Simulation summary

| compound | symmetry | case | functional | remark | result |
|---|---|---|---|---|---|
| 4H-SiC | P63mc | Fe on Si's site, 4H polytype, charge +2, spin 1, on the hexagonal site of Si, about C3v symmetry, nucleus: C with 4 Si at 1.88 to 1.90 Å, 4.74 Å from the atom with the most spin, mean of 6 alike | PBEsol on HSE06 geometries | may be spin-contaminated | isotropic ¹³C hyperfine coupling a 0.58 MHz; axial ¹³C hyperfine coupling b (A∥ = a + 2b) -0.19 MHz; net spin on the atom (in its Voronoi cell) -0.006 electrons |
| clean Cu(111) surface | - | reaction C2H5O* + H2O → EtOH + OH* at a full inhibitor layer of ethanol (bound by EtOH → C2H5O* + ½ H2; 4.7 per nm²), in-plane cell area 1.48 nm² | optB88-vdW//r²SCAN+rVV10 | r2SCAN+rVV10 missed its lab check on layers' densities and losses | transition-state energy (relative to the separated reactants) -0.18 eV; reaction energy (from the separated reactants to the adsorbed products) -0.33 eV; reaction energy (from the separated reactants to the separated products) 0.47 eV; desorption energy of the gaseous product 0.80 eV |
| zinc-blende AlAs | F-43m | La on Al's site, neutral | r2SCAN meta-GGA | - | on-site force constant of La (in any direction) 9.2 eV/Å² |
| shorted MIM structure with iridium-terminated IrAl(001) plates and a (001)-oriented P4mm PbTiO3 insulator | - | abrupt interfaces, CsCl-type IrAl strained to match a single-domain, TiO2-terminated film of 17 cation planes | r²SCAN+rVV10 | not checked against measurements; the electrode is strained by up to 8.3%; carriers spilled into the film in r2SCAN+rVV10, so barriers and fields reflect a pinned band edge, not the interface | out-of-plane zero-field polarization of the structure in the film's middle 78.9 μC/cm²; electric displacement field in the film's middle 77.2 μC/cm² |
| clean W(110) surface | - | MoCl5 adsorbed on a full inhibitor layer of pyridine (bound by pyridine → C5H4N* + ½ H2; 4.7 per nm²), in-plane cell area 1.48 nm² | r²SCAN+rVV10 | not checked against measurements; the adsorbed precursor is ionized, so this holds only at about one per cell | molecular adsorption energy (negative if bound) -2.27 eV |
| initially clean beta-Si3N4(10-10) after adsorption of 1.5 × 10¹⁴ HF molecules/cm² | - | 1.32 nm² slab cell | rev-vdW-DF2//r²SCAN+rVV10 | a rebuilt layer, which a real surface needn't reach | shift of the vacuum level from the unmodified surface (against the potential deep in the slab) -0.31 eV |
| amorphous SiO2 of ordinary density, built by bond switching | - | reaction Si-O + HF → Si-F + H-O of one molecule with one Si-O bond, at one 1.62 Å bond picked as typical, with the attacked Si bonded to 4 O, and the leaving O to 2 Si at an angle of 157° to the bond, with the molecule beside it, before it reacts | r²SCAN+rVV10 | the glass is a bond-switching model | distance from the attacked Si to the leaving O 1.62 Å; distance from the attacked Si to the molecule's F 3.54 Å; distance from the molecule's F to the transferred H 0.95 Å; distance from the leaving O to the transferred H 3.28 Å |
| clean Ru(0001) surface | - | reaction C5HF6O2* + H2O → Hhfac + OH* at a full inhibitor layer of hexafluoroacetylacetone (enol) (bound by Hhfac → C5HO2F6* + ½ H2; 2.5 per nm²), supercell area 1.57 nm², p_gas = 10 Pa | transition-state theory on optB88-vdW//r²SCAN+rVV10 | r2SCAN+rVV10 missed its lab check on layers' densities and losses; includes a rearrangement of the surface | Arrhenius activation energy of the reaction from the adsorbed state (250 °C) 0.77 eV; log10 of the rate constant of the reaction from the adsorbed state in s⁻¹ (250 °C) 5.3 |
| SiH2(NEt2)2 adsorbed on bare NiSi(010), in the setting Pnma, whose b is the shortest axis | - | coverage 0.44 per nm², intact | vdW-DF2 | the thin slab distorts; the surface is metastable, as it has a lower form | shortest bond from adsorbate Si to surface Ni 2.29 Å |
| gas-phase dissociative electron attachment e⁻ + iPrCp → C5H4⁻ (SMILES [C]1C=CC=C1) + iPr | - | parent molecule: isopropylcyclopentadienyl radical | CCSD(T)//ωB97X-D3(BJ) | not checked against measurements | thermochemical threshold energy at 0 K 2.63 eV |
| low-density a-InGaZnO4 (ρ = 5.53 g/cm³) | - | O atom (neighbours Ga at 1.85 Å (which has 4 O), Ga at 1.88 Å (4 O), Zn at 2.05 Å (5 O); 2.61 Å from the defect) at interstitial H (charge -1; as H on metal; nearest metals Ga at 1.7 Å, Ga at 2.0 Å, Zn at 2.9 Å, Ga at 2.9 Å and Ga at 3.4 Å) | r²SCAN ΔSCF | not checked against measurements; a learned potential made the glass; usually not the lowest form at this charge; includes a lasting rearrangement of the glass; without the cell's charged background, about 0.2 eV higher per unit of positive charge | core-level O 1s binding-energy shift (relative to its element's mean in the defect-free film) -0.09 eV |
| amorphous mixed oxide of indium, gallium and zinc in the atomic proportions 3:1:1 | - | O atom (bonded to 1 In, 2 Ga and 1 Zn at 1.87 to 2.36 Å), melt-quench model no. 2, without defects | LAK on r²SCAN geometries | such values missed their lab check; a learned potential made the glass | quadrupole coupling C_Q of ¹⁷O 2.09 MHz |
| single gas-phase pair of neutral Te and Os atoms | - | lowest-lying state found, measured from the free-atom dissociation limit | scalar-relativistic LDA | not checked against measurements; lacks spin-orbit coupling, which matters here | interaction energy (2 Å apart) -2.200 eV; interaction energy (2.2 Å apart) -4.267 eV |
| a free-standing (110) film of 12 cation layers cut from polar orthorhombic (Pca21) Hf0.5Zr0.5O2 | - | polar axis c, Hf and Zr in alternate planes, bare | one-shot HSE06 on r²SCAN+rVV10 orbitals and geometries | not checked against measurements | surface energy (mean of both faces) 1.6 J/m²; energy relative to the bulk monoclinic (P21/c) phase 371.9 meV per cation; energy of the crystal that it was cut from relative to the bulk monoclinic (P21/c) phase 66.7 meV per cation |
| gaseous silanol (SiH3(OH)) | - | O atom (bonded to H and Si), isolated molecule | r²SCAN+rVV10 | - | bond length O-H 0.96 Å; bond length O-Si 1.65 Å |
| the gas-phase dissociative ionization e⁻ + MoCp2(OMe)2 → MoCp(OMe)2⁺ + Cp + 2 e⁻ | - | - | ωB97M-V//ωB97X-D3(BJ) | not checked against measurements | thermochemical threshold energy at 0 K 7.98 eV |
| reaction Al(CH3)* → Al* + CH3* on Al-terminated Al3Ti(110) | - | - | harmonic transition-state theory on r²SCAN+rVV10//rev-vdW-DF2 | the same calculation in rev-vdW-DF2 missed its lab check on barriers | log10 of the forward rate constant in s⁻¹ (200 °C) -1.3; log10 of the forward rate constant in s⁻¹ (300 °C) 1.1; log10 of the forward rate constant in s⁻¹ (400 °C) 2.7; log10 of the backward rate constant in s⁻¹ (300 °C, per site at unit coverages) 6.8 |
| Cl-terminated Si(100)-(2×1), one Cl per dimer atom | - | etch step (*Si)2(*SiCl)Si• + CH3Cl(g) → (*Si)2(*SiCl)SiCl + CH3(g) (the dangling bond taking Cl from CH3Cl), 1.18 nm² slab cell | r²SCAN+rVV10 | not checked against measurements | adsorption energy before reaction (negative if bound) -0.27 eV; reaction energy (from the separated reactants to the separated products) -0.56 eV; reaction energy (from the separated reactants to the adsorbed products, before desorption) -0.67 eV; desorption energy of the gaseous product 0.11 eV |
| VSi2 (vanadium disilicide) | P6222 | Va_V | RPBE + dilute-defect thermodynamics | not checked against measurements | effective formation energy at low temperature (stoichiometric crystal) 1.95 eV |
| InP (indium phosphide) | - | Li_In, q = -2, defect density 1×10²⁰ cm⁻³, RTA at 300 K, without phonon-carrier scattering | r²SCAN + T-matrix and Boltzmann transport | this method missed its lab check on dopants that give free carriers; the defect's scattering is probably a little low; the change in the bonds probably reaches beyond the atoms calculated | phonon frequency (below which 50% of the heat is carried) 1.1 THz; phonon mean free path (below which 50% of the heat is carried) 470 nm |
| sinoite (disilicon dinitride oxide) | - | Fe_Si, minimum-energy configuration at every charge state | HSE06 hybrid DFT | the supercell may bias an open shell's anisotropy; not checked against measurements | change in formation energy at a hydrostatic volume change of -1.5% (charge 0) 60 meV; change in formation energy at a hydrostatic volume change of +1.5% (charge 0) -72 meV; change in formation energy at -2% biaxial strain in the (001) plane (charge 0) 150 meV; change in formation energy at +2% biaxial strain in the (001) plane (charge 0) -292 meV; change in formation energy at -1% strain under uniaxial stress along [100] (charge 0) 39 meV; change in formation energy at +1% strain under uniaxial stress along [100] (charge 0) -55 meV |
| gas-phase electron-impact dissociative ionization e + HCN → CN⁺ + H + 2e | - | parent molecule: hydrogen cyanide | ωB97M-V//ωB97X-D3(BJ) | - | thermochemical threshold energy at 0 K 19.48 eV |
| wurtzite Zn0.67Mg0.33O:Hf with 4.17% cation-site substitution and 4.17% of cation sites vacant for charge compensation | - | cell and ions relaxed to zero stress, single Zn28Mg16Hf2O48 SQS cell | r²SCAN+rVV10 | - | mean Bader charge of Zn 1.28 e; mean Bader charge of Mg 1.74 e; mean Bader charge of Hf 2.61 e; mean Bader charge of O -1.43 e |
| the gas-phase dissociative electron attachment e⁻ + CHF2CF2CHF2 → CHF2CF2 + CHF2⁻ | - | parent molecule: 1,1,2,2,3,3-hexafluoropropane | r²SCAN-D4//ωB97X-D3(BJ) | not checked against measurements | thermochemical threshold energy at 0 K 3.11 eV |